When an O atom (bonded to 3 Ga; 3.97 Å from the defect) at an O vacancy holding two H (charge +2; as one H on metal and a hydroxyl; the missing O was bonded to 3 Ga; nearest metals Ga at 1.8 Å, Ga at 1.8 Å, Ga at 2.3 Å, Ga at 2.9 Å and Ga at 3.3 Å) in amorphous Ga2O3 (a-Ga2O3) is calculated with r2SCAN meta-GGA (remark: such values missed their lab check; a learned potential made the glass), the ¹⁷O quadrupole coupling C_Q (eQV_zz/h) is 6.11 MHz and the electric-field-gradient (EFG) asymmetry η is 0.44. We ran HSE06 on r2SCAN geometries on an O atom (bonded to 3 In and 1 Ga at 1.84 to 2.53 Å) in In-Ga-O in the amorphous phase (In:Ga at. ratio 1:2) (quenched structure 4, no defects) (remark: such values missed their lab check; a learned potential made the glass) and found that its ¹⁷O quadrupole coupling C_Q (eQV_zz/h) is -1.73 MHz. We ran r2SCAN meta-GGA on an O atom (bonded to 1 Ga and 3 Zn; 3.53 Å from the defect) at an O vacancy with one H 2.3 Å away (charge -1; as H on metal; the missing O was bonded to 1 Ga and 3 Zn; the metals nearest to the vacant site are Zn at 1.3 Å, Ga at 1.5 Å, Zn at 2.0 Å, Zn at 2.4 Å and Zn at 3.5 Å) in Ga-Zn-O in the amorphous phase (Ga:Zn at. ratio 1:5) (remark: such values missed their lab check; a learned potential made the glass; metals trap two of the electrons, and in HSE06 such forms are almost never as stable as charge +1) and found that its ¹⁷O quadrupole coupling C_Q (eQV_zz/h) is 1.89 MHz and its electric-field-gradient (EFG) asymmetry η is 0.12. We ran HSE06 on r2SCAN geometries on an O atom (bonded to 3 In and 1 Zn at 2.05 to 2.24 Å) in In-Zn-O in the amorphous phase (In:Zn at. ratio 1:2) (quenched structure 5, no defects) (remark: such values missed their lab check; a learned potential made the glass) and found that its ¹⁷O quadrupole coupling C_Q (eQV_zz/h) is 1.25 MHz.